Simulation summary

| crystal | case | functional | remark | Fermi level above the amorphous La2O3 VBM at which charge states 0 and -1 have equal formation energy [eV] |
|---|---|---|---|---|
| oxygen-vacancy–fluorine complex near the interface of an amorphous La2O3 film on amorphous SiO2 | d_int = 2.4 Å (in a-La2O3, from interface #1) | hybrid DFT (HSE06) | one site in one model; the glass itself may hold the carrier; includes a wider rearrangement of the stack; this method missed its lab check | 4.30 |